Crystal & System & Functional & Remark & Calculated bandgap shift upon doping, measured between the host-like band edges [eV] \\
\hline
2H-MoS$_2$ (space group P63/mmc) with Sb replacing 2.08% of the S atoms (7.7×10²⁰ cm⁻³) & non-SOC calculation, bulk layered phase, ordered array of charge-neutral dopants, undoped lattice constants from r2SCAN+rVV10 & HSE06 on r2SCAN+rVV10 geometries & this method missed its lab check; its carriers are neither clearly free nor bound & -0.120 \\
P63mc GaN containing 2.7×10²¹ cm⁻³ of Bi_N substitutional defects (6.25% of N sites) & periodically repeated neutral dopants, lattice constants fixed at the undoped r2SCAN values, no SOC & r2SCAN & the same calculation in HSE06 missed its lab check; the doped cell is a semimetal & 0.085 \\
2H-MoSe$_2$ (space group P63/mmc) with S replacing 1% of the Se atoms (3.2×10²⁰ cm⁻³) & non-SOC calculation, bulk layered phase, ordered array of charge-neutral dopants, undoped lattice constants from r2SCAN+rVV10 & TASK on r2SCAN+rVV10 geometries & the same calculation in HSE06 missed its lab check & 0.001 \\
BAs (F-43m) with Ge replacing 1.56% of the As atoms (5.7×10²⁰ cm⁻³) & periodically repeated neutral dopants, lattice constants fixed at the undoped r2SCAN values, no SOC & r2SCAN & the same calculation in HSE06 missed its lab check & -0.052 \\
AlP (F-43m) with Se on 1.56% of the P sites (3.8×10²⁰ cm⁻³) & periodic array of neutral dopants, at the undoped r2SCAN lattice, no spin-orbit coupling & HSE06 on r2SCAN geometries & this method missed its lab check & -0.023 \\
GaSb (F-43m) with In replacing 3.12% of the Ga atoms (5.5×10²⁰ cm⁻³) & neutral dopants in a periodic supercell, lattice constants fixed at the undoped r2SCAN+rVV10 values, without SOC & TASK on r2SCAN geometries & the same calculation in HSE06 missed its lab check & 0.020 \\
AlSb (F-43m) with 6.25% of the Al atoms replaced by C (1.1×10²¹ cm⁻³) & neutral dopants in a periodic supercell, lattice constants fixed at the undoped r2SCAN+rVV10 values, without SOC & LAK on r2SCAN geometries & not checked against measurements & -0.004 \\
sulfur-doped c-BN (F-43m) (S on 6.25% of N sites, 5.3×10²¹ S atoms per cm³) & periodically repeated neutral dopants, lattice constants fixed at the undoped r2SCAN values, no SOC & r2SCAN & the same calculation in HSE06 missed its lab check & -0.469 \\